Simulation summary

PBEsol predicts that the neutral N_i defect in Ti4ZrHfN6 (P3m1, no. 156) (48-atom cell, from the pure elements) has an E_f of 4.03 eV.
TASK gives a sheet of In2TeSe (P-3m1, no. 164) (2 layers) an orientationally averaged effective hole mass (harmonic average) of 2.682 m₀.